{"formula": "MgSn5O6", "sg": "P4mm", "xc": "DFT (LDA)", "remark": "doubtful: it includes the strain energy of another functional's geometry", "formation energy [eV/atom]": -1.67}
{"formula": "AuCu2NiSn4", "sg": "P3m1", "xc": "DFT-PBE", "formation energy [eV/atom]": -0.13}
{"formula": "HfO6Sr2Zr", "sg": "P4/mmm", "xc": "DFT-PBEsol", "formation energy [eV/atom]": -3.42}
{"formula": "CoHf4Ir7", "sg": "C2/m", "xc": "PET-OMat-S (machine-learned potential)", "formation energy [eV/atom]": -0.65}
{"formula": "TiMoSe4", "sg": "P-6m2", "xc": "DFT-PBE", "remark": "doubtful: it includes the strain energy of another functional's geometry", "formation energy [eV/atom]": -0.80}
{"formula": "Se2TaTe2W", "sg": "P3m1", "xc": "DFT-PBEsol", "remark": "doubtful: it includes the strain energy of another functional's geometry", "formation energy [eV/atom]": -0.41}
{"formula": "LiNbO4V", "sg": "P4_322", "xc": "DFT-PBEsol", "remark": "not the ground state", "formation energy [eV/atom]": -2.32}
{"formula": "Si4TiZr", "sg": "F222", "xc": "PET-OMAD-S (machine-learned potential)", "formation energy [eV/atom]": -0.63}
{"formula": "FeNi", "sg": "P-6m2", "xc": "DFT-PBE", "formation energy [eV/atom]": 0.00}
{"formula": "KNbO6PSr", "sg": "F-43m", "xc": "DFT-r2SCAN", "formation energy [eV/atom]": -2.50}
{"formula": "AlAuCaLi", "sg": "F-43m", "xc": "DFT-PBE", "formation energy [eV/atom]": -0.40}
{"formula": "MnW2Si", "sg": "Fm-3m", "xc": "DFT-PBE", "remark": "not the ground state; doubtful: it includes the strain energy of another functional's geometry", "formation energy [eV/atom]": 0.10}
{"formula": "calcite-type FeBO3", "sg": "R-3c", "xc": "DFT (LDA)", "remark": "doubtful: it includes the strain energy of another functional's geometry", "formation energy [eV/atom]": -2.13}
{"formula": "Cu4Ga3InO8", "sg": "C2/m", "xc": "DFT (LDA)", "formation energy [eV/atom]": -1.50}
{"formula": "AlCd3", "sg": "P-6m2", "xc": "PET-OMat-S (machine-learned potential)", "formation energy [eV/atom]": 0.07}
{"formula": "As3Ga2Sb", "sg": "Imm2", "xc": "DFT (LDA)", "remark": "doubtful: it includes the strain energy of another functional's geometry", "formation energy [eV/atom]": 0.01}
{"formula": "CMgSeSn", "sg": "R3m", "xc": "RPBE", "formation energy [eV/atom]": 0.36}
{"formula": "PbS6Ta2", "sg": "C2/m", "xc": "PBE+D3(BJ)", "formation energy [eV/atom]": -0.87}
{"formula": "BaO6Ru2Sr", "sg": "P4/mmm", "xc": "DFT-PBEsol", "remark": "doubtful: it includes the strain energy of another functional's geometry", "formation energy [eV/atom]": -1.83}
{"formula": "ISbZn2", "sg": "P3m1", "xc": "PBE+D3", "formation energy [eV/atom]": -0.22}
{"formula": "KBiGe2P4", "sg": "I-4", "xc": "PET-OMat-S (machine-learned potential)", "formation energy [eV/atom]": 0.06}
{"formula": "AgBaIn2Pd", "sg": "I4mm", "xc": "LAK", "remark": "doubtful: it includes the strain energy of another functional's geometry", "formation energy [eV/atom]": -0.37}
{"formula": "SrAl2HfO6", "sg": "I-42m", "xc": "MS2", "remark": "doubtful: it includes the strain energy of another functional's geometry", "formation energy [eV/atom]": -3.06}
{"formula": "ReS7TeTi3", "sg": "P3m1", "xc": "r2SCAN+rVV10", "remark": "doubtful: it includes the strain energy of another functional's geometry", "formation energy [eV/atom]": -1.08}
{"formula": "LiPd2Sn", "sg": "Fm-3m", "xc": "r2SCAN+rVV10", "formation energy [eV/atom]": -0.66}
{"formula": "CGe3", "sg": "P-4m2", "xc": "PET-MAD-S 1.6 (machine-learned potential)", "formation energy [eV/atom]": 0.52}
{"formula": "N3Sc2Y", "sg": "P2_1/m", "xc": "DFT-r2SCAN", "formation energy [eV/atom]": -2.10}
{"formula": "S3Se2Sn5", "sg": "R-3m", "xc": "WC", "formation energy [eV/atom]": -0.52}
{"formula": "HfSi2Ti", "sg": "Pmmm", "xc": "DFT-PBEsol", "formation energy [eV/atom]": -0.56}
{"formula": "AlFeMg4O7", "sg": "P6_3/mmc", "xc": "PBE+U", "formation energy [eV/atom]": -2.82}
{"formula": "Ge2Si2TiV", "sg": "F222", "xc": "DFT-PBEsol", "formation energy [eV/atom]": -0.48}
{"formula": "PbPtS4", "sg": "P-3m1", "xc": "PBE+D3(BJ)", "formation energy [eV/atom]": -0.26}